When the coincidence interface of Cu(111) with Ta-terminated trigonal Ta2N(0001) (13:9 coincidence cell, rotation angle 13.9°, Ta₂N strained by -1.2% and -1.2%) is calculated with r2SCAN+rVV10 (remark: not checked against measurements; an idealized interface), the work of separation on the Cu side of the interface, with the Cu interfacial layer left behind is 3.54 J m⁻².
When the coincidence interface of Cu(111) with O-terminated α-quartz SiO2(0001) (matched at 4:1 surface cells, rotated by 0°, SiO2 strained by 2.8% and 2.8%) is calculated with RPBE (remark: not checked against measurements; an idealized interface; the bare oxygen-rich face may have a lower form; the clean interface may be only metastable), the work of separation on the Cu side of the interface, with the Cu interfacial layer left behind is 2.24 J m⁻².
When the coherent interface of Cu(111) with two sheets of h-BN (1:1 coincidence cell, rotation angle 0°, BN strained by 0.7% and 0.7%) is calculated with r2SCAN (remark: not checked against measurements; an idealized interface), the work of separation on the Cu side of the interface, with the Cu interfacial layer left behind is 2.74 J m⁻².
When the coherent interface of Cu(111) with Ru(0001) (1:1 interface supercell, azimuthal rotation 0°, misfit strain of -6.5% and -6.5% taken up by Ru) is calculated with PBEsol (remark: not checked against measurements; an idealized interface; the partner is strained, as a thick film wouldn't be; a lower structure may exist; the partner has distorted), the work of separation on the Cu side of the interface, with the Cu interfacial layer left behind is 3.13 J m⁻².
When the coincidence interface of Cu(111) with Mo(110) (10:8 interface supercell, azimuthal rotation 5.3°, misfit strain of 0.3% and -1.7% taken up by Mo) is calculated with RPBE (remark: not checked against measurements; an idealized interface), the work of separation on the Cu side of the interface, with the Cu interfacial layer left behind is 2.17 J m⁻².
We ran r2SCAN on the coincidence interface of Cu(111) with bcc Ta(110) (14:10 interface supercell, azimuthal rotation 10.2°, misfit strain of 3.1% and -2.7% taken up by Ta) (remark: not checked against measurements; an idealized interface) and found that its work of separation on the Cu side of the interface, with the Cu interfacial layer left behind is 3.08 J m⁻².
We ran r2SCAN on the coincidence interface of Cu(111) with Al-terminated α-Al2O3(0001) (13:4 coincidence cell, rotation angle 13.9°, Al₂O₃ strained by -4.2% and -4.2%) (remark: not checked against measurements; an idealized interface; the partner is strained, as a thick film wouldn't be) and found that its work of separation on the Cu side of the interface, with the Cu interfacial layer left behind is 2.87 J m⁻².
When the coincidence interface of Cu(111) with C-terminated 3C-SiC(-1-1-1) (13:9 coincidence cell, rotation angle 13.9°, SiC strained by -1.4% and -1.4%) is calculated with RPBE (remark: not checked against measurements; an idealized interface), the work of separation on the Cu side of the interface, with the Cu interfacial layer left behind is 2.48 J m⁻².
We ran r2SCAN on the coincidence interface of Cu(111) with Ti-terminated TiN(111) (matched at 4:3 surface cells, rotated by 30°, TiN strained by -2.4% and -2.4%) (remark: not checked against measurements; an idealized interface) and found that its work of separation on the Cu side of the interface, with the Cu interfacial layer left behind is 3.00 J m⁻².